Task: estimate the PET-OMAD-S (machine-learned potential) result for Nb5Zn in Cmmm.
Answer: shear modulus (Hill average) 40.28 GPa, Young's modulus (Hill average) 110.8 GPa, highest zone-centre vibration of the computed cell 215.7 cm⁻¹, Poisson's ratio (Hill average) 0.375, longitudinal speed of sound in a polycrystal 4.821 km/s and transverse speed of sound in a polycrystal 2.154 km/s

Q: What does HSE06 give for LaScSi in I4/mmm?
A: The calculated band gap is 0.00 eV.

Q: What does PET-OMAD-S+D3(BJ) (machine-learned potential) give for TiCl4 in I-42m?
A: The lowest optical phonon at the zone centre (negative if imaginary) is 65.12 cm⁻¹.

Task: estimate the PBEsol+D3(BJ) result for BaHgBiH in P4/nmm (remark: doubtful: it includes the strain energy of another functional's geometry).
Answer: energy of formation -0.53 eV per atom

Task: estimate the MACE-MPA-0 (machine-learned potential) result for CaZnCu in P4/nmm (remark: without LO-TO splitting).
Answer: top optical phonon 172 cm⁻¹

Q: What does MACE-MPA-0 (machine-learned potential) give for IrGaS in Pmn21 (remark: without LO-TO splitting)?
A: The top optical phonon is 304 cm⁻¹.

Task: estimate the PET-OMAD-S (machine-learned potential) result for HfAgGa2 in P4/mmm.
Answer: volume 16.9 Å³ per atom

Task: estimate the rev-vdW-DF2+U result for ordered Zn0.2Cd0.8S0.2Se0.8 in Imm2 (shear strain of +4.5% between the [100] and [010] directions).
Answer: calculated smallest direct gap 0.501 eV

Task: estimate the HSE06+D3(BJ) result for ordered W0.25Mo0.75SeTe in P3m1 (shear strain of +2.25% between the [1-100] and [11-20] directions).
Answer: calculated smallest direct gap 0.789 eV

Task: estimate the HSE06 result for SrMg2In2 in I4/mmm.
Answer: density of states within about 0.2 eV of the Fermi level 0.394 states/eV per atom

Task: estimate the PET-OMAD-S (machine-learned potential) result for Ta3MoAl2C2 in P3m1.
Answer: lowest optical phonon at the zone centre (negative if imaginary) 64.35 cm⁻¹

Q: What does HSE06 give for WRu2Ga in P4/mmm?
A: The density of states within about 0.2 eV of the Fermi level is 0.444 states/eV per atom, the mean Fermi velocity is 6.229 10⁵ m/s, the shear modulus (Hill average) is 121.8 GPa, the Young's modulus (Hill average) is 319.7 GPa, the elastic constant C11 is 397.6 GPa and the elastic constant C12 is 215.0 GPa.

Task: estimate the MACE-MPA-0 (machine-learned potential) result for Y2ScInO in P4/mmm.
Answer: lowest optical phonon at the zone centre (negative if imaginary) 101.8 cm⁻¹

Task: estimate the rev-vdW-DF2 result for ordered Sn0.25Si0.75 in R3m (remark: doubtful: it includes the strain energy of another functional's geometry).
Answer: energy of formation 0.14 eV per atom

Q: What does PET-OMat-S (machine-learned potential) give for Hf2ZrIn3 in Cmmm?
A: The bulk modulus is 96 GPa.

Task: estimate the r2SCAN+D3(BJ)-ATM result for RbNa2TaSe4 in I-42m.
Answer: mean electronic relative permittivity 4.041, long-wavelength refractive index (mean over directions) 2.010 and birefringence (extraordinary less ordinary index) 0.010